Relaxed structures from a DFT study of these cases:
- C on O's site with added H near the interface of amorphous SiO2 on amorphous InGaZnO4 (model 2)
- C on O's site near the interface of amorphous SiO2 on amorphous InGaZnO4 (model 2)

They can include metastable forms and reference structures, such as a clean host or a free molecule. Learned potentials proposed many of the starting structures, and made any amorphous part.

A periodic cell (CGa20HIn20O149Si35Zn20, charge +1), relaxed in r2SCAN:
246
Lattice="11 0 0 0 11 0 0 0 26.7144" pbc="T T T"
In 10.99 8.954 0.026
In 8.457 5.745 0.098
O 3.537 8.967 0.132
Zn 9.075 1.089 0.248
O 7.034 1.405 0.189
Zn 10.801 3.439 0.581
O 7.285 3.897 0.552
O 6.742 6.846 0.722
O 6.794 9.412 0.896
Zn 5.919 0.11 0.963
O 9.742 10.455 1.003
Ga 2.566 10.427 1.075
Zn 2.699 7.449 1.174
O 9.721 7.706 1.241
O 3.976 6.118 1.643
Zn 2.472 2.405 1.7
O 1.436 9.094 1.773
O 4.241 10.992 1.77
O 9.651 2.336 1.873
O 1.109 3.928 1.993
O 9.129 5.23 2.091
O 1.64 0.749 2.164
Zn 10.722 6.485 2.311
In 8.479 9.131 2.253
Zn 10.597 0.549 2.48
In 5.744 6.528 2.54
In 7.921 3.339 2.573
O 1.513 6.721 2.867
O 3.62 3.204 2.96
In 2.836 5.097 3.108
O 6.689 1.904 3.425
O 7.476 7.536 3.436
Ga 4.604 10.194 3.437
Ga 1.689 8.484 3.543
O 6.788 4.963 3.624
O 3.592 8.657 3.622
O 9.032 10.647 3.599
In 0.024 3.362 3.666
O 6.41 10.122 3.709
Ga 8.518 5.886 3.812
Zn 4.894 2.309 4.061
Zn 1.97 0.713 4.231
O 0.204 1.458 4.355
O 9.198 3.976 4.4
O 4.468 6.11 4.358
O 10.076 6.702 4.377
Ga 7.445 0.533 4.467
O 3.889 0.551 4.479
O 1.033 9.899 4.634
O 1.526 4.463 5.008
Zn 6.872 8.572 5.072
Zn 10.146 10.908 5.248
Ga 5.758 5.045 5.313
O 1.898 7.539 5.4
Ga 3.829 7.579 5.354
O 8.704 1.199 5.713
O 4.556 3.564 5.654
In 0.293 6.062 5.924
O 5.033 8.937 5.898
O 6.63 6.644 6.119
O 8.088 9.592 6.15
O 6.17 0.975 6.228
Ga 2.741 3.526 6.152
Ga 1.378 9.102 6.317
O 2.38 1.7 6.394
In 9.046 3.132 6.401
O 7.075 4.153 6.377
In 4.337 0.052 6.506
O 9.589 5.186 7.046
O 3.969 6.64 7.014
O 2.76 9.892 7.241
Zn 7.757 0.363 7.347
Zn 6.105 2.693 7.279
Ga 7.765 5.719 7.299
O 10.835 10.769 7.283
Ga 0.896 1.35 7.49
O 10.883 2.879 7.455
Zn 5.571 7.714 7.468
C 10.915 9.186 7.518
Ga 8.998 8.871 7.558
O 2.611 4.13 7.899
O 0.973 6.266 8.017
O 7.996 2.28 8.16
O 8.291 7.324 8.243
Ga 2.87 5.998 8.309
Zn 0.01 4.53 8.55
O 4.42 0.671 8.599
Zn 3.267 2.526 8.876
O 8.225 10.11 8.851
O 5.302 3.169 8.966
O 5.422 8.731 9.019
O 7.193 5.259 9.07
Ga 0.601 8.116 9.115
O 1.604 1.315 9.203
In 3.603 9.754 9.192
O 2.474 7.899 9.575
H 0.891 10.695 9.591
Ga 8.543 2.854 9.806
O 4.056 5.835 9.775
Ga 8.759 6.304 9.792
Ga 5.594 4.76 9.87
O 9.527 4.529 10.091
Zn 9.552 10.769 10.106
O 9.893 1.663 10.243
O 10.335 7.365 10.223
O 0.451 10.029 10.173
In 5.271 1.454 10.419
In 6.954 9.011 10.362
Ga 0.641 2.085 10.583
O 3.621 2.674 10.843
O 1.042 3.891 10.811
O 7.296 2.265 11.091
Ga 3.622 7.164 11.12
O 3.484 10.645 11.081
O 7.876 7.193 11.16
O 6.058 10.724 11.322
O 8.656 9.83 11.608
Ga 2.734 3.994 11.665
O 5.83 4.843 11.71
O 5.285 7.945 11.819
Zn 10.591 4.774 11.883
In 1.621 10.276 11.921
O 0.905 1.24 12.18
O 2.951 5.771 12.238
In 9.63 8.049 12.281
O 2.705 8.359 12.32
In 7.548 0.493 12.526
Zn 6.856 3.497 12.64
O 10.762 6.399 12.817
In 6.661 6.485 12.756
In 4.421 9.703 12.777
Zn 1.44 7.144 13.203
O 2.577 3.51 13.44
O 0.309 9.147 13.357
O 6.14 1.957 13.498
O 8.016 4.825 13.511
O 10.298 3.592 13.58
O 9.003 0.834 13.841
O 8.132 7.646 13.835
In 0.896 2.257 13.948
O 2.449 10.549 13.916
O 5.642 10.585 14.176
In 3.444 5.167 14.279
O 5.25 6.318 14.399
Si 9.123 4.203 14.555
Si 1.119 9.928 14.581
Si 5.58 1.101 14.77
Si 9.502 0.076 15.148
O 0.148 0.151 15.054
O 2.141 6.585 15.092
O 4.108 1.607 15.216
O 8.924 9.59 15.296
O 8.279 3.112 15.408
Si 8.143 8.191 15.362
O 4 8.311 15.64
O 9.799 5.126 15.722
Si 5.277 7.311 15.719
O 1.612 2.594 15.777
O 6.578 8.226 15.807
O 1.401 8.974 15.843
O 6.557 1.273 16.061
Si 2.502 7.825 16.097
Si 3.145 2.49 16.153
O 3.873 4.052 16.166
O 9.142 0.866 16.498
Si 7.962 1.961 16.494
O 8.868 7.349 16.516
O 5.08 6.283 16.954
Si 9.377 5.928 17.074
Si 4.64 4.809 17.444
O 3.172 1.976 17.668
O 2.559 7.525 17.665
O 5.91 3.961 17.874
O 8.204 5.177 17.9
O 7.988 2.531 17.998
O 10.562 6.203 18.139
O 0.76 0.78 18.404
Si 7.396 3.928 18.524
O 3.622 4.875 18.668
Si 2.026 1.776 18.787
Si 2.576 7.921 19.238
O 9.893 9.764 19.242
O 1.395 3.185 19.257
O 2.986 9.459 19.489
Si 10.861 0.054 19.56
Si 10.849 6.543 19.709
O 1.127 7.521 19.805
O 2.907 1.089 19.963
O 7.378 3.937 20.131
O 3.647 7.051 20.061
Si 3.777 5.455 20.185
O 9.907 1.124 20.34
O 9.672 7.413 20.421
O 0.097 5.131 20.486
Si 2.561 10.623 20.543
Si 9.289 8.979 20.578
O 0.962 10.54 20.648
Si 1.237 3.982 20.657
O 5.223 5.207 20.783
O 7.694 9.042 20.924
O 2.621 4.74 21.046
Si 6.49 4.441 21.393
Si 9.383 0.57 21.782
O 0.969 2.848 21.782
O 9.814 9.959 21.819
O 7.761 0.518 21.889
O 3.193 10.515 21.998
Si 7.234 9.986 22.192
O 5.921 3.195 22.252
O 7.321 5.465 22.292
O 5.642 9.838 22.286
O 10.037 1.478 22.942
Si 4.418 10.58 23.022
Si 0.464 2.217 23.172
O 4.934 1.052 23.427
O 9.616 4.925 23.408
O 8.85 7.36 23.37
Si 8.274 5.845 23.535
Si 5.363 2.586 23.62
O 7.833 9.685 23.679
O 1.392 1.162 24.012
O 4.003 3.323 24.179
O 0.481 3.416 24.243
O 0.948 5.944 24.249
Si 8.876 8.642 24.358
O 3.904 9.861 24.367
Si 10.787 4.834 24.491
O 6.512 2.779 24.766
O 3.228 7.287 24.777
O 10.311 9.168 24.816
O 7.589 5.608 24.951
Si 4.014 8.594 25.348
Si 2.067 6.31 25.357
O 5.592 8.248 25.434
Si 1.234 1.202 25.637
Si 3.497 3.469 25.704
O 8.175 8.171 25.774
O 2.762 4.896 25.894
O 10.272 4.849 26.054
O 10.816 1.759 26.206
O 2.422 2.289 26.239
O 1.554 10.742 26.249
Si 6.408 2.861 26.383
Si 6.752 8.192 26.524
O 1.31 7.086 26.56
O 4.795 3.127 26.669

A periodic cell (CGa20HIn20O149Si35Zn20, charge +1), relaxed in r2SCAN:
246
Lattice="11 0 0 0 11 0 0 0 26.7144" pbc="T T T"
In 8.427 5.803 0.031
Zn 9.062 1.17 0.237
O 7.028 1.466 0.193
O 3.539 9.046 0.15
Zn 10.806 3.517 0.529
O 7.27 3.96 0.507
O 6.715 6.898 0.685
O 6.804 9.476 0.847
Zn 5.905 0.151 0.915
O 9.768 10.541 0.958
Ga 2.565 10.497 1.102
Zn 2.661 7.551 1.2
O 9.713 7.803 1.16
O 3.959 6.226 1.611
Zn 2.488 2.46 1.706
O 4.247 0.106 1.761
O 9.644 2.43 1.836
O 1.44 9.164 1.815
O 1.127 3.996 1.923
O 9.123 5.317 2.007
O 1.662 0.812 2.185
Zn 10.742 6.586 2.184
In 8.496 9.218 2.196
Zn 10.624 0.631 2.442
In 7.91 3.443 2.526
In 5.712 6.661 2.522
O 3.653 3.301 2.913
O 1.487 6.792 2.898
In 2.847 5.181 3.061
O 6.665 2.058 3.437
O 7.45 7.65 3.358
Ga 4.626 10.33 3.428
O 8.985 10.787 3.49
In 0.009 3.413 3.565
O 6.788 5.068 3.569
Ga 1.717 8.602 3.604
O 3.642 8.79 3.614
Ga 8.495 6.002 3.705
O 6.425 10.238 3.715
Zn 4.856 2.413 4.08
O 10.01 6.921 4.184
Zn 1.962 0.819 4.341
O 0.193 1.54 4.296
O 9.225 4.103 4.336
O 4.485 6.222 4.343
Ga 7.444 0.684 4.419
O 3.898 0.637 4.541
O 0.978 9.984 4.731
O 1.551 4.555 4.892
Zn 7.02 8.69 5.04
Zn 10.116 10.869 5.131
Ga 5.789 5.126 5.269
O 1.964 7.722 5.326
Ga 3.867 7.711 5.347
In 0.333 6.207 5.526
O 4.545 3.708 5.64
O 8.77 1.271 5.653
O 5.182 8.992 5.909
O 8.521 9.419 6.018
Ga 2.751 3.749 6.136
O 6.694 6.695 6.058
O 6.304 0.946 6.202
O 2.362 1.954 6.345
In 9.042 3.231 6.347
O 7.068 4.171 6.345
In 4.48 0.004 6.515
Ga 1.28 9.25 6.495
O 9.54 5.34 6.87
O 4.025 6.783 7.01
O 0.101 0.049 7.064
O 2.831 9.893 7.229
Zn 7.977 0.339 7.276
Zn 6.181 2.67 7.266
Ga 7.766 5.78 7.276
Zn 5.713 7.751 7.448
Ga 0.933 1.683 7.476
O 10.816 3.126 7.513
O 0.891 6.651 7.48
Ga 9.258 8.548 7.492
C 0.224 8.063 7.625
H 10.396 10.823 7.727
O 2.429 4.462 7.872
O 8.006 2.234 8.154
Zn 10.968 4.912 8.305
Ga 2.936 6.241 8.334
O 8.148 7.355 8.402
O 8.954 10.155 8.492
O 4.688 0.38 8.582
O 5.175 3.132 8.854
Zn 3.157 2.964 8.99
O 7.152 5.162 8.982
O 1.709 1.605 9.146
O 5.373 8.542 9.109
In 3.584 9.653 9.159
Ga 0.469 7.817 9.533
O 2.409 7.625 9.639
O 4.125 5.788 9.787
O 10.536 6.185 9.771
Ga 8.528 2.583 9.872
Ga 5.596 4.658 9.859
Ga 8.64 5.95 9.887
O 9.939 1.419 10.191
Zn 9.579 10.527 10.249
In 5.186 1.349 10.329
Ga 0.633 1.993 10.593
O 9.04 4.198 10.617
In 6.779 8.734 10.554
O 10.934 9.097 10.79
O 3.715 2.737 10.885
O 0.999 3.749 11.039
O 3.236 10.514 10.992
O 7.182 1.97 11.068
Ga 3.671 7.001 11.207
O 8.02 7.059 11.24
O 5.808 10.565 11.365
O 8.385 9.722 11.61
O 5.943 4.749 11.672
Ga 2.685 3.872 11.812
Zn 10.474 4.693 11.894
O 5.318 7.798 11.929
In 1.452 10.061 11.903
O 0.853 1.066 12.171
O 2.986 5.647 12.327
O 2.72 8.235 12.34
In 9.602 8.102 12.426
Zn 6.96 3.362 12.545
In 7.312 0.331 12.609
O 10.777 6.422 12.632
In 6.734 6.317 12.84
In 4.301 9.675 12.77
Zn 1.41 7.077 13.278
O 6.125 1.961 13.578
O 2.604 3.396 13.575
O 8.004 4.694 13.6
O 0.316 8.989 13.556
O 10.302 3.494 13.665
O 8.899 0.625 13.827
In 0.887 2.14 13.948
O 8.145 7.55 13.918
O 2.428 10.474 13.88
O 5.607 10.566 14.149
In 3.436 5.113 14.364
O 5.268 6.237 14.445
Si 9.125 4.086 14.632
Si 1.143 9.889 14.658
Si 5.552 1.068 14.812
O 0.125 0.113 15.037
O 2.12 6.571 15.143
Si 9.474 10.973 15.156
O 4.075 1.522 15.277
Si 8.146 8.102 15.446
O 8.992 9.458 15.371
O 8.295 3.003 15.499
O 4.021 8.246 15.67
O 1.569 2.478 15.81
O 9.801 5.055 15.764
Si 5.292 7.243 15.753
O 6.575 8.185 15.848
O 1.486 9.021 15.965
O 6.53 1.172 16.108
Si 3.104 2.429 16.184
O 3.846 3.993 16.207
Si 2.523 7.801 16.154
O 9.116 0.744 16.517
Si 7.939 1.84 16.55
O 8.812 7.237 16.61
O 5.098 6.212 16.988
Si 9.373 5.824 17.131
Si 4.637 4.744 17.481
O 3.151 1.957 17.712
O 2.588 7.468 17.713
O 5.897 3.876 17.903
O 8.226 5.03 17.941
O 7.944 2.387 18.062
O 10.556 6.142 18.184
O 0.722 0.777 18.413
Si 7.381 3.807 18.559
O 3.612 4.85 18.693
Si 1.984 1.77 18.809
O 9.837 9.765 19.245
O 1.361 3.19 19.262
Si 2.563 7.905 19.275
O 2.982 9.444 19.507
Si 10.824 0.04 19.562
Si 10.833 6.538 19.742
O 1.095 7.538 19.811
O 2.849 1.081 19.996
O 3.606 7.027 20.123
O 7.367 3.849 20.162
Si 3.77 5.433 20.207
O 9.895 1.126 20.351
O 9.643 7.413 20.428
O 0.11 5.145 20.541
Si 9.248 8.979 20.587
O 0.923 10.49 20.632
Si 2.52 10.604 20.553
Si 1.23 3.973 20.674
O 5.241 5.212 20.752
O 7.652 9.05 20.93
O 2.634 4.692 21.072
Si 6.488 4.438 21.387
Si 9.356 0.578 21.788
O 0.947 2.824 21.775
O 9.775 9.963 21.825
O 7.732 0.539 21.874
O 3.135 10.501 22.014
O 7.339 5.486 22.235
Si 7.192 10.013 22.185
O 5.887 3.228 22.264
O 5.599 9.88 22.284
O 10.009 1.486 22.953
Si 4.37 10.612 23.022
Si 0.437 2.229 23.176
O 8.835 7.408 23.323
O 4.865 1.096 23.405
O 9.634 4.987 23.358
Si 8.277 5.885 23.482
Si 5.317 2.619 23.622
O 7.79 9.719 23.672
O 1.371 1.186 24.017
O 3.972 3.376 24.181
O 0.469 3.457 24.215
O 0.959 5.993 24.244
Si 8.858 8.682 24.323
O 3.867 9.919 24.384
Si 10.79 4.886 24.454
O 6.476 2.79 24.757
O 3.215 7.342 24.808
O 10.288 9.22 24.774
O 7.574 5.63 24.884
Si 2.054 6.36 25.375
O 5.576 8.318 25.412
Si 3.997 8.656 25.364
Si 1.224 1.244 25.641
Si 3.475 3.517 25.709
O 8.159 8.181 25.729
O 2.738 4.941 25.912
O 10.255 4.912 26.007
O 10.809 1.819 26.189
O 2.413 2.325 26.232
O 1.536 10.786 26.267
Si 6.387 2.908 26.371
Si 6.743 8.242 26.491
O 1.287 7.147 26.57
O 4.777 3.178 26.666
In 10.995 9.046 26.694

A periodic cell (CGa20HIn20O149Si35Zn20, charge +3), relaxed in r2SCAN:
246
Lattice="11 0 0 0 11 0 0 0 26.7144" pbc="T T T"
In 8.458 5.77 0.035
O 3.605 8.994 0.104
Zn 9.081 1.121 0.183
O 7.06 1.44 0.173
Zn 10.84 3.477 0.49
O 7.288 3.934 0.52
O 6.751 6.871 0.705
Zn 5.926 0.117 0.858
O 6.819 9.435 0.869
Ga 2.617 10.446 1.011
O 9.775 10.506 0.969
Zn 2.747 7.488 1.108
O 9.79 7.775 1.225
Zn 2.507 2.466 1.601
O 3.978 6.162 1.648
O 4.281 0.015 1.739
O 1.519 9.083 1.716
O 9.691 2.41 1.839
O 1.152 4.011 1.909
O 1.685 0.79 2.07
O 9.147 5.304 2.05
Zn 10.778 6.532 2.247
In 8.53 9.175 2.195
Zn 10.658 0.611 2.375
In 7.945 3.423 2.517
In 5.76 6.604 2.522
O 3.563 3.18 3.006
O 1.499 6.734 3.036
In 2.867 5.115 3.078
O 6.723 1.983 3.376
O 7.493 7.626 3.4
Ga 4.634 10.246 3.406
In 0.013 3.419 3.528
Ga 1.733 8.54 3.492
O 6.814 5.048 3.621
O 9.037 10.704 3.563
O 3.629 8.701 3.652
Ga 8.536 5.978 3.755
O 6.425 10.177 3.759
Zn 4.944 2.352 4.028
Zn 2.048 0.835 4.078
O 0.265 1.548 4.262
O 9.23 4.042 4.346
Ga 7.488 0.616 4.367
O 4.516 6.206 4.354
O 10.053 6.822 4.362
O 3.934 0.586 4.468
O 1.096 10.01 4.453
O 1.612 4.466 4.964
Zn 6.895 8.649 5.043
Zn 10.189 0.062 5.126
Ga 5.8 5.154 5.318
Ga 3.815 7.665 5.361
O 4.639 3.609 5.624
O 1.842 7.788 5.556
O 8.702 1.264 5.667
In 0.408 6.099 5.718
O 5.049 8.979 5.96
Ga 2.81 3.455 6.051
O 6.814 6.822 6.142
O 6.16 1.07 6.248
Ga 1.417 9.53 6.212
O 8.109 9.669 6.232
In 9.074 3.196 6.332
O 2.437 1.649 6.357
O 7.124 4.289 6.389
In 4.367 0.085 6.513
O 9.726 5.194 6.93
O 4.14 6.538 6.907
O 0.095 10.679 6.895
Zn 6.107 2.809 7.237
Ga 7.967 5.843 7.229
Zn 7.752 0.516 7.321
O 2.807 9.866 7.311
Ga 0.904 1.329 7.416
O 10.907 2.862 7.41
Zn 5.599 7.711 7.469
O 1.305 6.143 7.746
O 2.764 3.953 7.845
Ga 8.505 8.932 7.77
O 8.034 2.339 8.136
Ga 3.14 5.738 8.168
O 8.857 7.303 8.291
Zn 0.101 4.505 8.395
O 4.463 0.617 8.649
Zn 3.282 2.355 8.858
O 7.159 5.55 8.944
H 0.95 9.938 8.905
O 5.445 3.142 9.017
O 8.087 10.187 9.018
O 1.595 1.219 9.132
O 5.454 8.666 9.057
Ga 0.736 7.213 9.152
In 3.628 9.707 9.234
C 0.435 9.126 9.436
O 4.139 5.792 9.738
O 2.492 7.799 9.721
Ga 5.699 4.759 9.836
O 10.623 5.907 9.762
Ga 8.48 2.67 9.875
Ga 8.721 6.003 9.931
O 9.923 1.533 10.101
In 5.298 1.419 10.458
Ga 0.658 1.952 10.531
Zn 9.253 10.849 10.458
In 6.812 8.896 10.591
O 10.928 9.45 10.553
O 8.906 4.26 10.693
O 3.6 2.585 10.806
O 0.99 3.739 10.858
O 7.286 1.942 11.146
O 3.335 10.537 11.094
Ga 3.642 7.074 11.167
O 8.06 7.178 11.206
O 5.864 10.614 11.457
Ga 2.696 3.885 11.656
O 5.963 4.77 11.651
O 8.455 9.774 11.824
Zn 10.512 4.703 11.856
O 5.316 7.842 11.878
In 1.554 10.193 11.991
O 0.772 1.112 12.166
O 2.965 5.666 12.216
O 2.731 8.282 12.415
O 10.805 6.507 12.506
Zn 7.022 3.398 12.553
In 9.544 8.114 12.588
In 7.298 0.36 12.799
In 6.702 6.346 12.812
In 4.335 9.66 12.882
Zn 1.434 7.069 13.245
O 2.568 3.421 13.429
O 0.285 9.128 13.43
O 6.054 2.038 13.559
O 10.327 3.632 13.628
O 7.981 4.734 13.61
O 8.942 0.796 13.876
In 0.858 2.217 13.926
O 8.089 7.493 13.968
O 2.403 10.53 13.964
O 5.615 10.648 14.22
In 3.42 5.085 14.294
O 5.219 6.265 14.395
Si 9.139 4.177 14.629
Si 1.085 9.918 14.668
Si 5.501 1.183 14.837
O 0.09 0.128 15.11
O 2.093 6.522 15.091
Si 9.441 0.032 15.185
O 8.89 9.515 15.203
O 4.004 1.584 15.25
O 8.418 3.035 15.509
Si 8.073 8.152 15.463
O 3.941 8.259 15.589
O 9.764 5.214 15.721
Si 5.224 7.267 15.714
O 1.533 2.605 15.765
O 6.497 8.23 15.818
O 1.357 8.921 15.885
O 6.489 1.355 16.106
Si 2.461 7.764 16.11
Si 3.053 2.49 16.186
O 3.821 4.03 16.185
O 9.011 0.711 16.567
Si 7.942 1.918 16.57
O 8.792 7.378 16.651
O 5.041 6.253 16.951
Si 9.35 5.935 17.126
Si 4.614 4.78 17.466
O 3.095 1.974 17.688
O 2.556 7.481 17.671
O 5.897 3.934 17.863
O 8.19 5.13 17.897
O 7.969 2.486 18.066
O 10.548 6.199 18.165
O 0.697 0.793 18.415
Si 7.373 3.901 18.545
O 3.607 4.854 18.691
Si 1.956 1.784 18.817
Si 2.557 7.92 19.244
O 9.837 9.771 19.249
O 1.345 3.207 19.261
O 2.964 9.463 19.467
Si 10.814 0.05 19.574
Si 10.829 6.557 19.736
O 1.103 7.54 19.804
O 2.845 1.095 19.982
O 7.363 3.949 20.141
O 3.622 7.05 20.069
Si 3.754 5.455 20.204
O 9.881 1.129 20.366
O 9.645 7.421 20.435
O 0.075 5.153 20.519
Si 2.522 10.613 20.535
Si 9.253 8.984 20.59
O 0.924 10.51 20.636
Si 1.206 3.998 20.667
O 5.203 5.219 20.795
O 7.661 9.042 20.936
O 2.597 4.74 21.061
Si 6.479 4.466 21.393
Si 9.353 0.574 21.804
O 0.932 2.854 21.776
O 9.78 9.961 21.836
O 7.732 0.525 21.912
O 3.157 10.502 21.988
O 5.933 3.208 22.242
Si 7.204 9.991 22.197
O 7.316 5.505 22.267
O 5.614 9.844 22.277
O 10.013 1.48 22.968
Si 4.391 10.595 22.996
Si 0.439 2.226 23.164
O 4.903 1.069 23.402
O 9.62 4.946 23.374
O 8.875 7.379 23.358
Si 8.279 5.87 23.5
Si 5.361 2.593 23.593
O 7.794 9.682 23.692
O 1.393 1.177 23.983
O 0.471 3.427 24.241
O 4.013 3.351 24.154
O 0.967 5.962 24.223
Si 8.881 8.665 24.335
Si 10.795 4.861 24.448
O 3.898 9.884 24.357
O 6.508 2.78 24.746
O 3.252 7.294 24.774
O 10.306 9.225 24.784
O 7.579 5.622 24.91
Si 2.083 6.317 25.334
Si 4.049 8.607 25.308
O 5.63 8.269 25.391
Si 1.25 1.205 25.601
Si 3.511 3.487 25.671
O 8.214 8.164 25.771
O 2.769 4.905 25.888
O 10.279 4.897 26.017
O 10.842 1.764 26.196
O 2.441 2.295 26.207
O 1.572 10.74 26.208
Si 6.414 2.887 26.355
Si 6.776 8.21 26.493
O 1.33 7.089 26.552
O 4.798 3.145 26.659
In 0.027 8.991 26.679

A periodic cell (CGa20HIn20O149Si35Zn20, charge +3), relaxed in r2SCAN:
246
Lattice="11 0 0 0 11 0 0 0 26.7144" pbc="T T T"
In 8.415 5.697 0.028
O 7.002 1.355 0.111
O 3.536 9.062 0.16
O 7.34 3.83 0.535
Zn 10.79 3.509 0.696
O 6.766 6.851 0.69
O 9.644 10.502 0.799
Zn 5.829 0.084 0.879
O 6.741 9.414 0.886
Ga 2.539 10.489 1.119
Zn 2.713 7.537 1.189
O 9.793 7.81 1.247
O 4.016 6.229 1.646
O 4.176 0.151 1.795
Zn 2.484 2.47 1.765
O 1.406 9.209 1.836
O 9.139 5.322 2.039
O 9.828 2.458 2.147
O 1.146 3.998 2.07
In 8.504 9.202 2.15
Zn 10.507 0.601 2.167
Zn 10.79 6.525 2.235
O 1.504 0.858 2.301
In 5.8 6.65 2.516
In 8.014 3.469 2.619
O 1.566 6.828 2.852
O 3.656 3.302 2.978
In 2.863 5.19 3.076
O 6.638 2.139 3.422
O 7.525 7.714 3.393
O 9.023 10.825 3.425
Ga 4.578 10.419 3.482
O 6.89 5.137 3.63
Ga 1.658 8.55 3.583
O 3.548 8.903 3.734
In 0.136 3.321 3.793
Ga 8.603 6.054 3.761
O 6.382 10.32 3.774
Zn 1.868 0.656 4.236
Zn 4.863 2.513 4.194
O 4.598 6.341 4.322
O 10.15 6.881 4.291
Ga 7.414 0.785 4.395
O 9.316 4.109 4.42
O 3.793 0.713 4.587
O 0.847 9.884 4.747
O 1.595 4.671 4.945
Zn 7.022 8.769 5.039
Zn 9.943 10.797 5.136
O 0.606 1.773 5.159
Ga 5.887 5.302 5.306
Ga 3.935 7.759 5.332
O 2.008 7.612 5.427
O 8.72 1.346 5.622
O 4.617 3.921 5.707
In 0.3 6.203 5.893
O 5.145 9.101 5.974
O 6.833 6.903 6.067
O 8.378 9.694 6.133
O 6.17 1.17 6.167
Ga 2.829 4.1 6.247
In 9.071 3.299 6.416
O 7.162 4.367 6.373
Ga 1.404 9.099 6.38
In 4.436 0.094 6.518
O 2.75 2.374 6.894
O 4.213 6.718 6.944
O 10.844 0.094 7.015
O 9.679 5.379 6.957
Ga 0.979 1.79 7.133
Zn 6.119 2.919 7.199
Ga 7.943 5.975 7.246
O 2.681 10.055 7.212
Zn 7.711 0.525 7.325
O 0.166 8.117 7.366
Zn 5.772 7.853 7.461
O 10.794 3.071 7.635
O 1.972 5.154 7.641
Ga 8.964 9.101 7.773
C 10.557 10.357 7.997
O 7.962 2.34 8.128
Ga 3.153 6.399 8.364
O 8.398 7.497 8.396
O 4.552 0.519 8.603
Zn 3.294 2.188 8.79
Zn 0.309 4.529 8.773
H 0.282 10.483 8.814
O 1.526 1.258 8.933
O 5.265 3.192 8.899
O 7.218 5.374 8.927
O 7.901 10.216 8.951
O 5.282 8.529 9.127
In 3.542 9.692 9.137
Ga 0.446 7.772 9.24
O 2.304 7.823 9.213
O 10.65 6.179 9.55
Ga 8.542 2.591 9.845
Ga 5.711 4.735 9.801
O 4.198 5.875 9.802
Ga 8.774 5.975 9.842
O 9.883 1.343 10.064
Zn 9.355 10.552 10.334
In 5.361 1.407 10.37
Ga 0.628 1.836 10.411
In 6.839 8.85 10.449
O 9.169 4.206 10.487
O 10.863 9.032 10.516
O 3.595 2.485 10.722
O 0.983 3.673 10.721
O 3.206 10.458 10.984
O 7.275 1.987 11.115
O 8.081 7.062 11.163
Ga 3.939 6.883 11.382
O 5.817 10.595 11.364
Ga 2.676 3.75 11.605
O 5.993 4.745 11.62
In 1.394 9.945 11.746
O 8.403 9.669 11.763
Zn 10.483 4.532 11.939
O 0.783 0.968 12.029
O 5.464 7.819 11.973
O 3.055 5.487 12.242
O 2.779 8.108 12.198
In 9.643 8.003 12.365
O 10.854 6.324 12.455
Zn 6.941 3.335 12.597
In 7.298 0.264 12.709
In 4.283 9.676 12.738
In 6.841 6.288 12.812
Zn 1.479 6.934 13.157
O 2.543 3.257 13.363
O 0.346 8.916 13.379
O 8.076 4.622 13.54
O 6.057 1.938 13.567
O 10.359 3.437 13.642
O 8.928 0.666 13.827
O 2.416 10.405 13.757
In 0.9 1.983 13.855
O 8.289 7.391 13.904
O 5.621 10.531 14.136
In 3.426 4.905 14.287
O 5.266 6.081 14.33
Si 1.148 9.786 14.536
Si 9.171 4.028 14.619
Si 5.537 1.028 14.823
O 0.136 0.001 14.956
O 2.148 6.428 15.029
Si 9.481 10.926 15.125
O 4.046 1.417 15.287
O 8.947 9.419 15.259
Si 8.18 8.017 15.4
O 8.337 2.942 15.468
O 4.027 8.125 15.523
Si 5.291 7.108 15.627
O 1.569 2.429 15.7
O 9.803 5.03 15.74
O 6.585 8.04 15.695
O 1.477 8.867 15.799
Si 2.538 7.674 16.04
O 6.551 1.144 16.082
Si 3.07 2.339 16.177
O 3.834 3.889 16.162
O 9.138 0.675 16.499
Si 7.973 1.79 16.536
O 8.847 7.227 16.614
O 5.088 6.111 16.884
Si 9.364 5.785 17.123
Si 4.637 4.66 17.43
O 2.6 7.423 17.613
O 3.087 1.903 17.704
O 5.895 3.788 17.854
O 8.184 4.997 17.888
O 7.978 2.351 18.04
O 10.533 6.058 18.196
O 0.695 0.737 18.421
Si 7.374 3.76 18.532
O 3.626 4.784 18.651
Si 1.953 1.722 18.835
Si 2.569 7.861 19.184
O 1.345 3.144 19.295
O 9.805 9.737 19.262
O 2.98 9.401 19.441
Si 10.816 10.99 19.577
Si 10.841 6.498 19.738
O 1.102 7.497 19.723
O 2.833 1.026 20.003
O 3.614 6.986 20.028
O 7.351 3.805 20.136
Si 3.789 5.398 20.157
O 9.923 1.092 20.388
O 9.668 7.38 20.446
Si 2.523 10.53 20.526
O 0.134 5.127 20.57
Si 9.251 8.938 20.608
O 0.926 10.408 20.617
Si 1.248 3.952 20.695
O 5.261 5.209 20.716
O 2.667 4.662 21.048
O 7.659 9.002 20.97
Si 6.484 4.41 21.366
Si 9.371 0.538 21.814
O 0.973 2.826 21.829
O 7.746 0.506 21.904
O 9.784 9.923 21.851
O 3.146 10.415 21.989
O 7.364 5.423 22.234
Si 7.203 9.98 22.208
O 5.846 3.228 22.263
O 5.614 9.845 22.319
O 10.021 1.448 22.988
Si 4.364 10.582 23.009
Si 0.443 2.204 23.204
O 4.836 1.079 23.381
O 9.624 4.931 23.442
O 8.829 7.359 23.353
Si 8.267 5.836 23.498
Si 5.29 2.597 23.614
O 7.803 9.694 23.706
O 1.357 1.161 24.083
O 3.946 3.33 24.224
O 0.464 3.401 24.287
O 0.952 5.943 24.303
Si 8.868 8.644 24.331
O 3.871 9.911 24.395
Si 10.79 4.832 24.522
O 6.457 2.772 24.753
O 3.205 7.331 24.832
O 10.306 9.184 24.771
O 7.538 5.604 24.899
Si 2.065 6.33 25.403
O 5.568 8.275 25.436
Si 3.995 8.646 25.367
Si 1.184 1.272 25.694
Si 3.479 3.494 25.753
O 8.183 8.178 25.768
O 2.767 4.931 25.965
O 10.272 4.852 26.09
O 10.745 1.81 26.277
O 2.375 2.337 26.32
O 1.488 10.82 26.348
Si 6.39 2.849 26.369
Si 6.75 8.199 26.494
Zn 8.954 1.001 26.572
O 1.308 7.125 26.605
O 4.789 3.133 26.702
In 0.006 8.969 26.677
